DFT results

Crystal	Symmetry	Case	Functional	Remark	Result
Si(001) with an overlayer of SiO2 (model 2)	-	O atom (bonded to 2 Si at 1.62 to 1.64 Å with an angle of 144°; 3.5 Å from the defect's centre; 2.8 Å into the Si from the interface) at a regular Si-Si bond with added H (charge 0; spin moment 1 μB; 1.8 Å into the Si from the interface) in a stack	r2SCAN ΔSCF on HSE06 geometries	atoms' shifts narrowly missed their lab check; one small model of the interface; the mean of any spin-split line; atoms move off their sites; the passivant doesn't stay bonded at the defect; the named bond stays whole, and another breaks	EB(O 1s, with defect) − EB(O 1s, same atom without defect) -0.13 eV
α-Al2O3	-	pair made of a hydrogen interstitial and a chlorine dopant on an oxygen site, charge 0, atom: O with 3 Al at 1.83 to 1.92 Å, 2.7 Å from the defect	HSE06 ΔSCF on r2SCAN geometries	such values missed their lab check	O 1s core-level binding energy shift from the defect-free crystal -0.52 eV
amorphous InGaZnO4	-	O atom (neighbours Ga at 1.81 Å (which has 4 O), Ga at 1.82 Å (4 O), Zn at 1.96 Å (4 O)), defect-free, quenched sample 3	LAK ΔSCF on r2SCAN geometries	not checked against measurements; a learned potential made the glass	ΔBE(O 1s) relative to the O mean in the defect-free film 0.28 eV
m-ZrO2	-	bismuth dopant on a zirconium site, charge +1, atom: O with 1 Bi at 2.14 Å and 3 Zr at 2.21 to 2.31 Å, 2.1 Å from the defect	r2SCAN ΔSCF	such values missed their lab check	O 1s binding energy shift with respect to the corresponding site in the pristine bulk 0.41 eV; O 1s core-level shift with respect to the site-averaged pristine bulk value 0.63 eV; initial-state term of ΔEB(O 1s) (defective minus perfect crystal, same site) 0.79 eV; final-state relaxation contribution to the O 1s BE shift from the perfect-lattice value at the same site -0.38 eV
amorphous In-Ga-Zn oxide (In:Ga:Zn = 3:1:2)	-	O atom (neighbours In at 2.10 Å (which has 5 O), In at 2.19 Å (5 O), In at 2.20 Å (6 O), In at 2.22 Å (6 O)), defect-free, quenched sample 1	LAK ΔSCF on r2SCAN geometries	not checked against measurements; a learned potential made the glass	ΔBE(O 1s) relative to the O mean in the defect-free film 0.25 eV
amorphous InZnO_x (In/Zn = 1/2)	-	O atom (of a hydroxyl; neighbours Zn at 2.00 Å (which has 4 O), In at 2.17 Å (6 O), In at 2.24 Å (6 O); H at 1.020 Å; 1.02 Å from the defect) at interstitial H (charge +1; as a hydroxyl; nearest metals Zn at 2.3 Å, Zn at 2.4 Å, In at 2.4 Å, Zn at 2.4 Å and In at 2.8 Å)	r2SCAN ΔSCF	a learned potential made the glass; without the cell's charged background, about 0.2 eV higher per unit of positive charge	ΔBE(O 1s) relative to the O mean in the defect-free film 1.23 eV
amorphous In-Ga-Zn-O (In:Ga:Zn = 2:1:2)	-	O atom (neighbours Ga at 1.87 Å (which has 5 O), Zn at 1.97 Å (4 O), In at 2.23 Å (5 O), In at 2.31 Å (6 O); 2.96 Å from the defect) at an O vacancy (charge 0; the missing O was bonded to 2 In and 2 Zn; nearest metals Zn at 1.6 Å, Zn at 1.7 Å, In at 1.9 Å, In at 2.6 Å and Ga at 3.4 Å)	r2SCAN ΔSCF	not checked against measurements; a learned potential made the glass	ΔBE(O 1s) relative to the O mean in the defect-free film 0.01 eV
metal-insulator-metal stack (amorphous Al2O3, TiN(001) electrodes, O excess of 5.2 atoms/nm²)	-	added O atom (bonded to 1 Al at 1.87 Å and 2 Ti at 1.88 to 2.10 Å; 2.1 Å into the amorphous Al2O3 from the electrode's outer plane) at interstitial O (2.1 Å into the amorphous Al2O3 from the electrode's outer plane) in a stack	r2SCAN ΔSCF	atoms' shifts narrowly missed their lab check; one small model of the interface; the stack has a lower, rebuilt form; includes a wider rearrangement of the stack; atoms move off their sites; the shift's zero is unsure by a few tenths of an eV	O 1s CLS vs. the mean BE 3–5.5 Å from the metal in defect-free a-Al2O3 0.08 eV
bare Rh(111)	-	O atom (bonded to C and Si, and to Rh of the surface; one of 3 alike) of intact adsorbed Si(OEt)4, coverage 1.01 per nm²	RPBE ΔSCF on r2SCAN+rVV10 geometries	not checked against measurements; the hole is probably overscreened in this small cell	core-level O 1s binding-energy shift (relative to O bonded to C and Si in gaseous Si(OEt)4, after adding the adsorbate-free surface's work function) 0.27 eV
β-Si3N4(0001) with 6.0 NH2 and 6.0 NH per nm²	-	O atom (in C5HF6O2, which has no bond to the surface; bonded to C; accepting an H bond from N; one of 2 alike) of reacted hexafluoroacetylacetone (enol) (split into C5HF6O2 (with no bond to the surface) and H (on N)), coverage 0.67 per nm²	r2SCAN ΔSCF on r2SCAN+rVV10 geometries	not checked against measurements; other products may be lower	core-level O 1s binding-energy shift (relative to O bonded to C in gaseous Hhfac) -3.77 eV; initial-state part of the O 1s shift (relative to O bonded to C in gaseous Hhfac) -2.64 eV; final-state (screening) part of the O 1s shift (relative to O bonded to C in gaseous Hhfac) -1.13 eV
alpha-quartz SiO2	P3_221	pair made of a missing silicon atom and a sulfur dopant on an oxygen site, charge -2, atom: O with 1 Si at 1.62 Å and 1 S at 1.71 Å, 1.4 Å from the defect	HSE06 ΔSCF on r2SCAN geometries	such values missed their lab check	O 1s core-level binding energy shift from the defect-free crystal -2.23 eV
amorphous In-Ga-Zn-O (In:Ga:Zn = 1:1:4)	-	O atom (of a hydroxyl; neighbours Zn at 2.06 Å (which has 3 O), In at 2.27 Å (6 O), In at 2.34 Å (6 O); H at 0.968 Å; 0.97 Å from the defect) at interstitial H (charge -1; as a hydroxyl; nearest metals Zn at 2.3 Å, In at 2.6 Å, Ga at 2.7 Å, In at 2.8 Å and Ga at 2.8 Å)	LAK ΔSCF on r2SCAN geometries	a learned potential made the glass; it may ionize in a larger cell; metals trap two of the electrons, and in HSE06 such forms are almost never as stable as charge +1; without the cell's charged background, about 0.2 eV higher per unit of positive charge	ΔBE(O 1s) relative to the O mean in the defect-free film 1.58 eV
amorphous In-Ga oxide (In:Ga = 1:1)	-	O atom (of a hydroxyl; neighbours In at 2.11 Å (which has 5 O), In at 2.12 Å (6 O); H at 0.989 Å; 0.99 Å from the defect) at interstitial H (charge -1; as a hydroxyl; nearest metals Ga at 2.6 Å, In at 2.6 Å, In at 2.6 Å, In at 2.7 Å and In at 3.2 Å)	r2SCAN ΔSCF	a learned potential made the glass; it may ionize in a larger cell; metals trap two of the electrons, and in HSE06 such forms are almost never as stable as charge +1; without the cell's charged background, about 0.2 eV higher per unit of positive charge	ΔBE(O 1s) relative to the O mean in the defect-free film 0.38 eV
amorphous HfO2 on amorphous InGa3Zn2O8	-	O atom (bonded to 1 Ga at 1.85 Å, 1 Zn at 1.85 Å and 1 In at 2.08 Å; 6.3 Å into the amorphous InGa3Zn2O8 from the interface) in a stack	r2SCAN ΔSCF on HSE06 geometries	atoms' shifts narrowly missed their lab check; one small model of the interface	O 1s XPS peak shift towards higher binding energy from the average position inside the amorphous InGa3Zn2O8 0.06 eV
amorphous In-Ga-Zn-O (In:Ga:Zn = 1:2:1)	-	O atom (neighbours Ga at 1.84 Å (which has 4 O), Ga at 1.85 Å (4 O), Zn at 1.99 Å (4 O)), melt-quench model no. 1, without defects	LAK ΔSCF on r2SCAN geometries	not checked against measurements; a learned potential made the glass	ΔBE(O 1s) relative to the O mean in the defect-free film 0.22 eV
amorphous Ga2O3	-	O atom (neighbours Ga at 1.80 Å (which has 4 O), Ga at 1.87 Å (4 O), Ga at 1.93 Å (4 O); 2.11 Å from the defect) at an O vacancy holding one H (charge -1; as H on metal; the missing O was bonded to 3 Ga; nearest metals Ga at 1.6 Å, Ga at 1.9 Å, Ga at 2.4 Å, Ga at 3.2 Å and Ga at 3.5 Å)	LAK ΔSCF on r2SCAN geometries	not checked against measurements; a learned potential made the glass; metals trap two of the electrons, and in HSE06 such forms are almost never as stable as charge +1; without the cell's charged background, about 0.2 eV higher per unit of positive charge	ΔBE(O 1s) relative to the O mean in the defect-free film 0.07 eV
HfSiO4-on-silicon system with (001) substrate orientation	-	O atom (bonded to 2 Si at 1.64 to 1.65 Å with an angle of 141°; 4.1 Å from the defect's centre; 0.1 Å into the Si from the interface) at a Si dangling bond (backed by three Si) (charge 0; spin moment 1 μB; 0.7 Å into the Si from the interface) in a stack	r2SCAN ΔSCF on HSE06 geometries	atoms' shifts narrowly missed their lab check; one small model of the interface; the mean of any spin-split line; includes this model's interface dipole	O 1s binding energy shift relative to the average inside the defect-free amorphous HfSiO4 -0.37 eV
metal-insulator-metal stack (amorphous HfO2, TiN(001) electrodes, O excess of 5.2 atoms/nm²)	-	O atom (bonded to 1 H at 0.97 Å, 1 Ti at 2.00 Å and 1 Hf at 2.39 Å; bonded to the added H; 2.1 Å into the amorphous HfO2 from the electrode's outer plane) at interstitial H (2.4 Å into the amorphous HfO2 from the electrode's outer plane) in a stack	PBEsol ΔSCF on r2SCAN geometries	atoms' shifts narrowly missed their lab check; one small model of the interface; the stack has a lower, rebuilt form	EB(O 1s, with defect) − EB(O 1s, same atom without defect) 1.55 eV; O 1s chemical shift due to initial-state effects, relative to the same atom in the defect-free system 0.57 eV; screening part of the defect-induced O 1s core-level shift (same atom, with vs. without the defect) 0.98 eV
non-crystalline La2O3 layer over a non-crystalline SiO2 underlayer	-	O atom (bonded to 2 Si at 1.63 to 1.71 Å and 2 La at 2.85 to 3.13 Å; 1.2 Å into the amorphous SiO2 from the interface) in a stack	r2SCAN ΔSCF on HSE06 geometries	atoms' shifts narrowly missed their lab check; one small model of the interface; includes this model's interface dipole	O 1s XPS peak shift towards higher binding energy from the average position inside the amorphous La2O3 3.55 eV
amorphous SiO2 on amorphous InGaZnO4	-	O atom (bonded to 1 H at 0.98 Å, 1 Zn at 2.09 Å and 2 In at 2.23 to 2.26 Å; bonded to the added H; 2.5 Å into the amorphous InGaZnO4 from the interface) at a Ga vacancy with added H (charge -2; 2.9 Å into the amorphous InGaZnO4 from the interface) in a stack	HSE06 ΔSCF	atoms' shifts narrowly missed their lab check; one small model of the interface; includes a wider rearrangement of the stack	O 1s binding energy shift relative to the average inside the defect-free amorphous InGaZnO4 0.50 eV
clean AlN(10-10)	-	O atom (bonded to H and C, and to Al of the surface) of intact adsorbed MeOH, coverage = 1.08/nm2	r2SCAN ΔSCF on r2SCAN+rVV10 geometries	not checked against measurements; at best metastable, as a reacted form is lower	O 1s CLS (ref. O bonded to H and C in MeOH gas) 0.79 eV; initial-state part of the O 1s shift (relative to O bonded to H and C in gaseous MeOH) 2.77 eV; final-state (screening) part of the O 1s shift (relative to O bonded to H and C in gaseous MeOH) -1.98 eV
monoclinic HfO2(-111) hydroxylated to 2.3 bridged and 2.3 terminal OH groups/nm²	-	O atom (bonded to C, and to Hf of the surface; O-C 1.28 Å, O-surface Hf 2.22 Å) of intact adsorbed Mo(CO)6, coverage = 0.76/nm2	r2SCAN ΔSCF on r2SCAN+rVV10 geometries	not checked against measurements; a bond of the surface opens	core-level O 1s binding-energy shift (relative to O bonded to C in gaseous hexacarbonylmolybdenum) -3.29 eV; initial-state part of the O 1s shift (relative to O bonded to C in gaseous hexacarbonylmolybdenum) -2.14 eV; final-state (screening) part of the O 1s shift (relative to O bonded to C in gaseous hexacarbonylmolybdenum) -1.15 eV
SiO2 on Si0.75Ge0.25(001) biaxially strained to the Si lattice constant	-	O atom (bonded to 1 H at 1.00 Å and 2 Si at 1.82 to 1.83 Å; bonded to the added H; at the interface) at interstitial H (charge +1; 1.0 Å into the amorphous SiO2 from the interface) in a stack	PBEsol ΔSCF on HSE06 geometries	atoms' shifts narrowly missed their lab check; one small model of the interface; the alloy is an ordered stand-in	O 1s binding energy shift relative to the average inside the defect-free amorphous SiO2 1.42 eV; initial-state term of the O 1s XPS chemical shift, measured from the mean peak position within the amorphous SiO2 layer of the model without the defect 2.61 eV; screening contribution to the O 1s binding-energy shift with respect to the average inside the a-SiO2 without the defect -1.19 eV
amorphous HfO2 on amorphous SiO2	-	O atom (bonded to 3 Hf at 2.00 to 2.65 Å; 3.8 Å from the defect's centre; 4.2 Å into the amorphous HfO2 from the interface) at a regular Hf atom (as a self-trapping site) (charge -2; 2.0 Å into the amorphous HfO2 from the interface) in a stack	r2SCAN ΔSCF on HSE06 geometries	atoms' shifts narrowly missed their lab check; one small model of the interface; includes a wider rearrangement of the stack	O 1s binding energy shift relative to the average inside the defect-free amorphous HfO2 -1.19 eV
romarchite (SnO)	-	missing tin atom, charge -2, atom: O with 3 Sn at 2.09 to 2.12 Å, 2.5 Å from the defect	PBEsol ΔSCF on r2SCAN geometries	such values missed their lab check	O 1s core-level binding energy shift from the defect-free crystal -0.79 eV
Si4O5N2 on Si(001)	-	O atom (bonded to 2 Si at 1.59 to 1.63 Å with an angle of 154°; 2.6 Å from the defect's centre; 0.4 Å into the amorphous Si4O5N2 from the interface) at interstitial H (charge +1; 1.0 Å into the Si from the interface) in a stack	PBEsol ΔSCF on HSE06 geometries	atoms' shifts narrowly missed their lab check; one small model of the interface	O 1s binding energy shift relative to the average inside the defect-free amorphous Si4O5N2 0.06 eV; initial-state term of the O 1s XPS chemical shift, measured from the mean peak position within the amorphous Si4O5N2 layer of the model without the defect 0.81 eV; screening contribution to the O 1s binding-energy shift with respect to the average inside the a-Si4O5N2 without the defect -0.75 eV
ZnO	-	gold dopant on a zinc site, charge +1, atom: O with 3 Zn at 2.00 to 2.08 Å and 1 Au at 2.06 Å, 2.1 Å from the defect	r2SCAN ΔSCF	such values missed their lab check	O 1s core-level binding energy shift from the defect-free crystal 0.77 eV; O 1s initial-state CLS vs. defect-free bulk 1.29 eV; final-state contribution to the O 1s core-level shift relative to the perfect crystal -0.52 eV
amorphous In-Ga-Zn oxide (In:Ga:Zn = 2:1:1)	-	O atom (neighbours In at 2.06 Å (which has 5 O), In at 2.13 Å (6 O), In at 2.15 Å (5 O); 2.97 Å from the defect) at an O vacancy (charge +2; the missing O was bonded to 1 In and 2 Ga; nearest metals In at 2.1 Å, Ga at 2.6 Å, Ga at 2.7 Å, Zn at 3.2 Å and In at 3.3 Å)	r2SCAN ΔSCF	not checked against measurements; a learned potential made the glass; without the cell's charged background, about 0.2 eV higher per unit of positive charge	ΔBE(O 1s) relative to the O mean in the defect-free film -1.02 eV
uncovered (111) face of CoSi2 with a terminal silicon–cobalt–silicon trilayer	-	O atom (bonded to C, and to Si of the surface) of intact adsorbed acetone, coverage = 0.91/nm2	r2SCAN ΔSCF on r2SCAN+rVV10 geometries	not checked against measurements; a bond of the surface opens	core-level O 1s binding-energy shift (relative to O bonded to C in gaseous acetone, after adding the adsorbate-free surface's work function) -1.88 eV; initial-state part of the O 1s shift (relative to O bonded to C in gaseous acetone, after adding the adsorbate-free surface's work function) 1.26 eV; final-state (screening) part of the O 1s shift (relative to O bonded to C in gaseous acetone, after adding the adsorbate-free surface's work function) -3.14 eV
a-HfO2-coated MoS2 monolayer	-	O atom (bonded to 3 Hf at 2.05 to 2.29 Å; 6.2 Å into the amorphous HfO2 from the interface) in a stack	PBEsol ΔSCF on HSE06+D3(BJ) geometries	atoms' shifts narrowly missed their lab check; one small model of the interface	O 1s XPS peak shift towards higher binding energy from the average position inside the amorphous HfO2 -0.30 eV; ΔEB(O 1s, initial state) relative to the amorphous HfO2 interior mean -0.18 eV; ΔBE(O 1s) from final-state screening (vs. a-HfO2 interior average) -0.12 eV
amorphous In-Ga-Zn oxide (In:Ga:Zn = 1:3:2)	-	O atom (neighbours Ga at 1.83 Å (which has 4 O), Ga at 1.84 Å (5 O), Zn at 1.98 Å (4 O); 3.17 Å from the defect) at an O vacancy holding one H (charge +1; as H on metal; the missing O was bonded to 1 In and 2 Ga; nearest metals Ga at 1.8 Å, In at 2.1 Å, Ga at 2.8 Å, Ga at 3.2 Å and Ga at 3.2 Å)	r2SCAN ΔSCF	not checked against measurements; a learned potential made the glass; without the cell's charged background, about 0.2 eV higher per unit of positive charge	ΔBE(O 1s) relative to the O mean in the defect-free film 0.24 eV
bare Mo(110)	-	O atom (bonded to H and C, and to Mo of the surface) of intact adsorbed CF3COOH, coverage 0.89 per nm²	RPBE ΔSCF on r2SCAN+rVV10 geometries	not checked against measurements	binding-energy shift ΔEb of the O 1s photoemission peak after adding the work function of the surface without adsorbates, taking O attached to H and C in gas-phase CF3COOH as zero -3.42 eV